Calculated properties

Within DFT (r2SCAN), a (010) slab of CdBiS₂Br in C2/m, monoclinic (film thickness 4.0 Å) is found to have an ionization potential of 6.57 eV. A 2D sheet of CdCl₂ in R3̄m, rhombohedral (4L) was studied in DFT (LDA), where its ionization potential equals 8.00 eV. The (11-20) surface of NaBiS2 in R-3m (6.0 Å film) was studied in HSE06@PBE, where its ionization potential equals 4.85 eV. The (11-20) surface of GaAlP2 in R3m (3.9 Å film) was studied in DFT (PBE), where its ionization potential equals 5.82 eV. A (101) slab of Bi₂O₂Se in I4/mmm, tetragonal (film thickness 11.1 Å) was studied in DFT (PBE), where its ionization potential equals 4.48 eV. Measurements on Bi2O2Se (I4/mmm) find an ionisation energy of 5.1 eV (n-type, valence band level). Within DFT (LDA), a 2D sheet of beta-H₂NiO₂ (2L) is found to have an ionization potential of 2.23 eV. Within DFT (PBE), a (0001) slab of B₆P in R3̄m, rhombohedral (film thickness 7.9 Å) is found to have an ionization potential of 5.53 eV. Within r2SCAN+rVV10, a sheet of monoclinic As2Se3 in P21/c (1 layer) is found to have an ionization potential of 5.70 eV. A 2D sheet of ordered W₀.₅Mo₀.₅SSe in Cm, monoclinic (3L) was studied in PBE+D3(BJ) (remark: doubtful), where its ionization potential equals 3.84 eV. Within DFT (PBEsol), the (001) surface of AgReO4 in I41/a (5.7 Å film) is found to have an ionization potential of 7.04 eV. The (110) surface of MgZnO2 in P4/mmm (4.3 Å film) was studied in DFT (PBE), where its ionization potential equals 4.66 eV. Within hybrid DFT (HSE06), the (001) surface of α-cristobalite SiO2 in P43212 (7.0 Å film) is found to have an ionization potential of 9.32 eV. In experiments on SiO2 (amorphous), the ionisation energy is 9.4 eV. Within DFT (PBE), the (11-20) surface of Cd2SSe in R3m (8.4 Å film) is found to have an ionization potential of 5.87 eV. Within PBE+D3(BJ), a 2D sheet of Sn₂GeSe₆ in C2/m, monoclinic (2L) is found to have an ionization potential of 5.73 eV. Within PBE+D3, a 2D sheet of AlN is found to have an ionization potential of 5.23 eV. Within SCAN, a (101) thin film of PtS (≈9 Å thick, S → Se substitution at the outermost S sites) is found to have an ionization potential of 5.36 eV.